Q: What does DFT (PBEsol) give for Pt_Cu in Sc2Cu2In (P4/mbm, no. 127) (1 in every 12 substituted)?
A: The density of states within about 0.4 eV of the Fermi level is 0.655 states/eV per atom.

Q: What does DFT (r2SCAN) give for V2PdCu (P4/mmm, no. 123)?
A: The density of states within about 0.4 eV of the Fermi level is 0.949 states/eV per atom.

Task: estimate the DFT (LDA) result for vanadium at the W position (6-fold site) in W2Mo4C5Si (P3m1, no. 156) (25% V doping).
Answer: density of states within about 0.4 eV of the Fermi level 0.397 states/eV per atom

Task: estimate the DFT (LDA) result for Sb substituting for As (next to 3 Hf and 3 Y) in Y5Hf3As8 (R-3m) (1 in 16).
Answer: density of states within about 0.4 eV of the Fermi level 0.330 states/eV per atom